Computed values

compound & case & functional & remark & result \\
\hline
gaseous Co2(CO)8 & name: dicobalt octacarbonyl & binary-encounter-Bethe (BEB) theory on Hartree-Fock orbitals with an ωB97M-V threshold & not checked against measurements; its ionization threshold is unsure & Maxwellian electron-impact ionization rate coefficient at T$_{e}$ = 2 eV 7.7e-16 m³/s; Maxwellian electron-impact ionization rate coefficient at T$_{e}$ = 3 eV 4.2e-15 m³/s; Maxwellian electron-impact ionization rate coefficient at T$_{e}$ = 5 eV 2.3e-14 m³/s \\
gaseous W(OMe)3 & name: trimethoxotungsten & binary-encounter-Bethe (BEB) theory on G0W0 levels//ωB97X-D3(BJ) & not checked against measurements & Maxwellian electron-impact ionization rate coefficient at T$_{e}$ = 2 eV 2.4e-15 m³/s; Maxwellian electron-impact ionization rate coefficient at T$_{e}$ = 3 eV 1e-14 m³/s; Maxwellian electron-impact ionization rate coefficient at T$_{e}$ = 5 eV 4.3e-14 m³/s; Maxwellian electron-impact ionization rate coefficient at T$_{e}$ = 10 eV 1.7e-13 m³/s \\
gaseous RuO4 & name: ruthenium tetroxide & binary-encounter-Bethe (BEB) theory on G0W0 levels//ωB97X-D3(BJ) & not checked against measurements & Maxwellian electron-impact ionization rate coefficient at T$_{e}$ = 2 eV 7.4e-17 m³/s; Maxwellian electron-impact ionization rate coefficient at T$_{e}$ = 3 eV 9.1e-16 m³/s; Maxwellian electron-impact ionization rate coefficient at T$_{e}$ = 5 eV 8e-15 m³/s; Maxwellian electron-impact ionization rate coefficient at T$_{e}$ = 10 eV 5.2e-14 m³/s \\
gaseous PGMEA & name: 1-methoxy-2-propyl acetate & binary-encounter-Bethe (BEB) theory on G0W0 levels//ωB97X-D3(BJ) & not checked against measurements & Maxwellian electron-impact ionization rate coefficient at T$_{e}$ = 2 eV 2.7e-16 m³/s; Maxwellian electron-impact ionization rate coefficient at T$_{e}$ = 3 eV 2.7e-15 m³/s; Maxwellian electron-impact ionization rate coefficient at T$_{e}$ = 5 eV 2.1e-14 m³/s; Maxwellian electron-impact ionization rate coefficient at T$_{e}$ = 10 eV 1.2e-13 m³/s \\
gaseous Ru(CO)(N2) & name: carbonyl(dinitrogen)ruthenium & binary-encounter-Bethe (BEB) theory on G0W0 levels//ωB97X-D3(BJ) & not checked against measurements & Maxwellian electron-impact ionization rate coefficient at T$_{e}$ = 2 eV 1.2e-15 m³/s; Maxwellian electron-impact ionization rate coefficient at T$_{e}$ = 3 eV 6.1e-15 m³/s; Maxwellian electron-impact ionization rate coefficient at T$_{e}$ = 5 eV 2.7e-14 m³/s; Maxwellian electron-impact ionization rate coefficient at T$_{e}$ = 10 eV 1.1e-13 m³/s \\
gaseous HfCl4(C2H4) & name: tetrachloro(ethylene)hafnium & binary-encounter-Bethe (BEB) theory on G0W0 levels//ωB97X-D3(BJ) & not checked against measurements & Maxwellian electron-impact ionization rate coefficient at T$_{e}$ = 2 eV 3.8e-16 m³/s; Maxwellian electron-impact ionization rate coefficient at T$_{e}$ = 3 eV 3.9e-15 m³/s; Maxwellian electron-impact ionization rate coefficient at T$_{e}$ = 5 eV 2.9e-14 m³/s; Maxwellian electron-impact ionization rate coefficient at T$_{e}$ = 10 eV 1.6e-13 m³/s \\
gaseous Mg(CF3)2 & name: bis(trifluoromethyl)magnesium & binary-encounter-Bethe (BEB) theory on G0W0 levels//ωB97X-D3(BJ) & not checked against measurements & Maxwellian electron-impact ionization rate coefficient at T$_{e}$ = 2 eV 8.1e-17 m³/s; Maxwellian electron-impact ionization rate coefficient at T$_{e}$ = 3 eV 9.2e-16 m³/s; Maxwellian electron-impact ionization rate coefficient at T$_{e}$ = 5 eV 8.2e-15 m³/s; Maxwellian electron-impact ionization rate coefficient at T$_{e}$ = 10 eV 5.8e-14 m³/s \\
gaseous AlH2(NEtMe) & name: (ethylmethylamido)dihydridoaluminium & binary-encounter-Bethe (BEB) theory on G0W0 levels//ωB97X-D3(BJ) & not checked against measurements & Maxwellian electron-impact ionization rate coefficient at T$_{e}$ = 2 eV 4.3e-16 m³/s; Maxwellian electron-impact ionization rate coefficient at T$_{e}$ = 3 eV 3.4e-15 m³/s; Maxwellian electron-impact ionization rate coefficient at T$_{e}$ = 5 eV 2.2e-14 m³/s; Maxwellian electron-impact ionization rate coefficient at T$_{e}$ = 10 eV 1.1e-13 m³/s \\
gaseous SiHFClBr & name: bromochlorofluorosilane & binary-encounter-Bethe (BEB) theory on G0W0 levels//ωB97X-D3(BJ) & not checked against measurements & Maxwellian electron-impact ionization rate coefficient at T$_{e}$ = 2 eV 1.7e-16 m³/s; Maxwellian electron-impact ionization rate coefficient at T$_{e}$ = 3 eV 1.7e-15 m³/s; Maxwellian electron-impact ionization rate coefficient at T$_{e}$ = 5 eV 1.3e-14 m³/s; Maxwellian electron-impact ionization rate coefficient at T$_{e}$ = 10 eV 7.4e-14 m³/s \\
gaseous AlCl(OSiMe3) & name: chloro(trimethylsiloxo)aluminium & binary-encounter-Bethe (BEB) theory on G0W0 levels//ωB97X-D3(BJ) & not checked against measurements & Maxwellian electron-impact ionization rate coefficient at T$_{e}$ = 2 eV 5.1e-16 m³/s; Maxwellian electron-impact ionization rate coefficient at T$_{e}$ = 3 eV 4.3e-15 m³/s; Maxwellian electron-impact ionization rate coefficient at T$_{e}$ = 5 eV 2.8e-14 m³/s; Maxwellian electron-impact ionization rate coefficient at T$_{e}$ = 10 eV 1.5e-13 m³/s \\
gaseous Mo(iPrCp)H & name: hydrido(isopropylcyclopentadienyl)molybdenum & binary-encounter-Bethe (BEB) theory on G0W0 levels//ωB97X-D3(BJ) & not checked against measurements; a ground state's spin is unsure & Maxwellian electron-impact ionization rate coefficient at T$_{e}$ = 2 eV 2.3e-15 m³/s; Maxwellian electron-impact ionization rate coefficient at T$_{e}$ = 3 eV 1.2e-14 m³/s; Maxwellian electron-impact ionization rate coefficient at T$_{e}$ = 5 eV 5.5e-14 m³/s; Maxwellian electron-impact ionization rate coefficient at T$_{e}$ = 10 eV 2.3e-13 m³/s \\
gaseous NHtBu & name: tert-butylaminyl radical & binary-encounter-Bethe (BEB) theory on G0W0 levels//ωB97X-D3(BJ) & not checked against measurements & Maxwellian electron-impact ionization rate coefficient at T$_{e}$ = 2 eV 2.1e-16 m³/s; Maxwellian electron-impact ionization rate coefficient at T$_{e}$ = 3 eV 2e-15 m³/s; Maxwellian electron-impact ionization rate coefficient at T$_{e}$ = 5 eV 1.5e-14 m³/s; Maxwellian electron-impact ionization rate coefficient at T$_{e}$ = 10 eV 8.8e-14 m³/s \\
gaseous InCl3(NHMe2) & name: trichloro(dimethylamine)indium & binary-encounter-Bethe (BEB) theory on G0W0 levels//ωB97X-D3(BJ) & not checked against measurements & Maxwellian electron-impact ionization rate coefficient at T$_{e}$ = 2 eV 4.4e-16 m³/s; Maxwellian electron-impact ionization rate coefficient at T$_{e}$ = 3 eV 4.1e-15 m³/s; Maxwellian electron-impact ionization rate coefficient at T$_{e}$ = 5 eV 2.9e-14 m³/s; Maxwellian electron-impact ionization rate coefficient at T$_{e}$ = 10 eV 1.5e-13 m³/s \\
gaseous CoMe(CO)3 & name: tricarbonyl(methyl)cobalt & binary-encounter-Bethe (BEB) theory on Hartree-Fock orbitals with an ωB97M-V threshold & not checked against measurements; its ionization threshold is unsure; a ground state's spin is unsure & Maxwellian electron-impact ionization rate coefficient at T$_{e}$ = 2 eV 3.4e-16 m³/s; Maxwellian electron-impact ionization rate coefficient at T$_{e}$ = 3 eV 2.3e-15 m³/s; Maxwellian electron-impact ionization rate coefficient at T$_{e}$ = 5 eV 1.4e-14 m³/s \\
gaseous Te(CF3) & name: (trifluoromethyl)tellurium & binary-encounter-Bethe (BEB) theory on G0W0 levels//ωB97X-D3(BJ) & not checked against measurements & Maxwellian electron-impact ionization rate coefficient at T$_{e}$ = 2 eV 3.8e-16 m³/s; Maxwellian electron-impact ionization rate coefficient at T$_{e}$ = 3 eV 2.5e-15 m³/s; Maxwellian electron-impact ionization rate coefficient at T$_{e}$ = 5 eV 1.4e-14 m³/s; Maxwellian electron-impact ionization rate coefficient at T$_{e}$ = 10 eV 6.7e-14 m³/s \\
gaseous SiEt(NMe2)3 & name: tris(dimethylamino)(ethyl)silane & binary-encounter-Bethe (BEB) theory on G0W0 levels//ωB97X-D3(BJ) & not checked against measurements & Maxwellian electron-impact ionization rate coefficient at T$_{e}$ = 2 eV 1.2e-15 m³/s; Maxwellian electron-impact ionization rate coefficient at T$_{e}$ = 3 eV 8.3e-15 m³/s; Maxwellian electron-impact ionization rate coefficient at T$_{e}$ = 5 eV 5e-14 m³/s; Maxwellian electron-impact ionization rate coefficient at T$_{e}$ = 10 eV 2.5e-13 m³/s \\
gaseous TeCl3 & name: tellurium trichloride & binary-encounter-Bethe (BEB) theory on G0W0 levels//ωB97X-D3(BJ) & not checked against measurements & Maxwellian electron-impact ionization rate coefficient at T$_{e}$ = 2 eV 4.1e-16 m³/s; Maxwellian electron-impact ionization rate coefficient at T$_{e}$ = 3 eV 3.5e-15 m³/s; Maxwellian electron-impact ionization rate coefficient at T$_{e}$ = 5 eV 2.3e-14 m³/s; Maxwellian electron-impact ionization rate coefficient at T$_{e}$ = 10 eV 1.2e-13 m³/s \\
gaseous Ir(CO)(N2) & name: carbonyl(dinitrogen)iridium & binary-encounter-Bethe (BEB) theory on G0W0 levels//ωB97X-D3(BJ) & not checked against measurements & Maxwellian electron-impact ionization rate coefficient at T$_{e}$ = 2 eV 8.4e-16 m³/s; Maxwellian electron-impact ionization rate coefficient at T$_{e}$ = 3 eV 5e-15 m³/s; Maxwellian electron-impact ionization rate coefficient at T$_{e}$ = 5 eV 2.5e-14 m³/s; Maxwellian electron-impact ionization rate coefficient at T$_{e}$ = 10 eV 1.1e-13 m³/s \\
gaseous GeMe(SiH3) & name: methyl(silyl)germanium & binary-encounter-Bethe (BEB) theory on G0W0 levels//ωB97X-D3(BJ) & not checked against measurements & Maxwellian electron-impact ionization rate coefficient at T$_{e}$ = 2 eV 7.6e-16 m³/s; Maxwellian electron-impact ionization rate coefficient at T$_{e}$ = 3 eV 4.8e-15 m³/s; Maxwellian electron-impact ionization rate coefficient at T$_{e}$ = 5 eV 2.5e-14 m³/s; Maxwellian electron-impact ionization rate coefficient at T$_{e}$ = 10 eV 1.1e-13 m³/s \\
gaseous SiEtF3 & name: ethyltrifluorosilane & binary-encounter-Bethe (BEB) theory on G0W0 levels//ωB97X-D3(BJ) & not checked against measurements & Maxwellian electron-impact ionization rate coefficient at T$_{e}$ = 2 eV 5.8e-17 m³/s; Maxwellian electron-impact ionization rate coefficient at T$_{e}$ = 3 eV 7.9e-16 m³/s; Maxwellian electron-impact ionization rate coefficient at T$_{e}$ = 5 eV 7.7e-15 m³/s; Maxwellian electron-impact ionization rate coefficient at T$_{e}$ = 10 eV 5.5e-14 m³/s \\
gaseous HfCl2(OtBu) & name: (tert-butoxo)dichlorohafnium & binary-encounter-Bethe (BEB) theory on G0W0 levels//ωB97X-D3(BJ) & not checked against measurements & Maxwellian electron-impact ionization rate coefficient at T$_{e}$ = 2 eV 8e-16 m³/s; Maxwellian electron-impact ionization rate coefficient at T$_{e}$ = 3 eV 5.6e-15 m³/s; Maxwellian electron-impact ionization rate coefficient at T$_{e}$ = 5 eV 3.4e-14 m³/s; Maxwellian electron-impact ionization rate coefficient at T$_{e}$ = 10 eV 1.7e-13 m³/s \\
gaseous HfCl4(py) & name: tetrachloro(pyridine)hafnium & binary-encounter-Bethe (BEB) theory on G0W0 levels//ωB97X-D3(BJ) & not checked against measurements & Maxwellian electron-impact ionization rate coefficient at T$_{e}$ = 2 eV 6.2e-16 m³/s; Maxwellian electron-impact ionization rate coefficient at T$_{e}$ = 3 eV 5.8e-15 m³/s; Maxwellian electron-impact ionization rate coefficient at T$_{e}$ = 5 eV 4.1e-14 m³/s; Maxwellian electron-impact ionization rate coefficient at T$_{e}$ = 10 eV 2.2e-13 m³/s \\
gaseous GeHMe2 & name: hydridodimethylgermanium & binary-encounter-Bethe (BEB) theory on G0W0 levels//ωB97X-D3(BJ) & not checked against measurements & Maxwellian electron-impact ionization rate coefficient at T$_{e}$ = 2 eV 5.2e-16 m³/s; Maxwellian electron-impact ionization rate coefficient at T$_{e}$ = 3 eV 3.3e-15 m³/s; Maxwellian electron-impact ionization rate coefficient at T$_{e}$ = 5 eV 1.8e-14 m³/s; Maxwellian electron-impact ionization rate coefficient at T$_{e}$ = 10 eV 8.6e-14 m³/s \\
gaseous TaCl5(CO) & name: carbonylpentachlorotantalum & binary-encounter-Bethe (BEB) theory on G0W0 levels//ωB97X-D3(BJ) & not checked against measurements & Maxwellian electron-impact ionization rate coefficient at T$_{e}$ = 2 eV 4.1e-16 m³/s; Maxwellian electron-impact ionization rate coefficient at T$_{e}$ = 3 eV 4.1e-15 m³/s; Maxwellian electron-impact ionization rate coefficient at T$_{e}$ = 5 eV 3e-14 m³/s; Maxwellian electron-impact ionization rate coefficient at T$_{e}$ = 10 eV 1.7e-13 m³/s \\
gaseous GeBr2 & name: dibromogermylene & binary-encounter-Bethe (BEB) theory on G0W0 levels//ωB97X-D3(BJ) & not checked against measurements & Maxwellian electron-impact ionization rate coefficient at T$_{e}$ = 2 eV 5e-16 m³/s; Maxwellian electron-impact ionization rate coefficient at T$_{e}$ = 3 eV 3.9e-15 m³/s; Maxwellian electron-impact ionization rate coefficient at T$_{e}$ = 5 eV 2.4e-14 m³/s; Maxwellian electron-impact ionization rate coefficient at T$_{e}$ = 10 eV 1.1e-13 m³/s \\
gaseous BF2(NH3) & name: amminedifluoroboron & binary-encounter-Bethe (BEB) theory on G0W0 levels//ωB97X-D3(BJ) & not checked against measurements & Maxwellian electron-impact ionization rate coefficient at T$_{e}$ = 2 eV 4e-16 m³/s; Maxwellian electron-impact ionization rate coefficient at T$_{e}$ = 3 eV 1.9e-15 m³/s; Maxwellian electron-impact ionization rate coefficient at T$_{e}$ = 5 eV 9.3e-15 m³/s; Maxwellian electron-impact ionization rate coefficient at T$_{e}$ = 10 eV 4.5e-14 m³/s \\
gaseous CoCl2(PH3) & name: dichloro(phosphine)cobalt & binary-encounter-Bethe (BEB) theory on G0W0 levels//ωB97X-D3(BJ) & not checked against measurements & Maxwellian electron-impact ionization rate coefficient at T$_{e}$ = 2 eV 3.4e-16 m³/s; Maxwellian electron-impact ionization rate coefficient at T$_{e}$ = 3 eV 2.9e-15 m³/s; Maxwellian electron-impact ionization rate coefficient at T$_{e}$ = 5 eV 1.9e-14 m³/s; Maxwellian electron-impact ionization rate coefficient at T$_{e}$ = 10 eV 1e-13 m³/s \\
gaseous Cr(CO)5(SMe2) & name: pentacarbonyl(dimethyl sulfide)chromium & binary-encounter-Bethe (BEB) theory on G0W0 levels//ωB97X-D3(BJ) & not checked against measurements & Maxwellian electron-impact ionization rate coefficient at T$_{e}$ = 2 eV 1.1e-15 m³/s; Maxwellian electron-impact ionization rate coefficient at T$_{e}$ = 3 eV 6.5e-15 m³/s; Maxwellian electron-impact ionization rate coefficient at T$_{e}$ = 5 eV 3.7e-14 m³/s; Maxwellian electron-impact ionization rate coefficient at T$_{e}$ = 10 eV 1.9e-13 m³/s \\
gaseous CF3C≡CF & name: tetrafluoropropyne & binary-encounter-Bethe (BEB) theory on G0W0 levels//ωB97X-D3(BJ) & not checked against measurements & Maxwellian electron-impact ionization rate coefficient at T$_{e}$ = 2 eV 5.6e-17 m³/s; Maxwellian electron-impact ionization rate coefficient at T$_{e}$ = 3 eV 6.5e-16 m³/s; Maxwellian electron-impact ionization rate coefficient at T$_{e}$ = 5 eV 5.9e-15 m³/s; Maxwellian electron-impact ionization rate coefficient at T$_{e}$ = 10 eV 4.2e-14 m³/s \\
gaseous InI3 & name: indium triiodide & binary-encounter-Bethe (BEB) theory on Hartree-Fock orbitals with an ωB97M-V threshold & not checked against measurements & Maxwellian electron-impact ionization rate coefficient at T$_{e}$ = 2 eV 9.7e-16 m³/s \\
gaseous AlH2(NEtMe2) & name: (ethyldimethylamine)dihydridoaluminium & binary-encounter-Bethe (BEB) theory on G0W0 levels//ωB97X-D3(BJ) & not checked against measurements & Maxwellian electron-impact ionization rate coefficient at T$_{e}$ = 2 eV 1.7e-15 m³/s; Maxwellian electron-impact ionization rate coefficient at T$_{e}$ = 3 eV 7.9e-15 m³/s; Maxwellian electron-impact ionization rate coefficient at T$_{e}$ = 5 eV 3.6e-14 m³/s; Maxwellian electron-impact ionization rate coefficient at T$_{e}$ = 10 eV 1.5e-13 m³/s \\
gaseous W(CO)4(CNMe) & name: tetracarbonyl(methyl isocyanide)tungsten & binary-encounter-Bethe (BEB) theory on G0W0 levels//ωB97X-D3(BJ) & not checked against measurements & Maxwellian electron-impact ionization rate coefficient at T$_{e}$ = 2 eV 1.8e-15 m³/s; Maxwellian electron-impact ionization rate coefficient at T$_{e}$ = 3 eV 9.1e-15 m³/s; Maxwellian electron-impact ionization rate coefficient at T$_{e}$ = 5 eV 4.3e-14 m³/s; Maxwellian electron-impact ionization rate coefficient at T$_{e}$ = 10 eV 1.9e-13 m³/s \\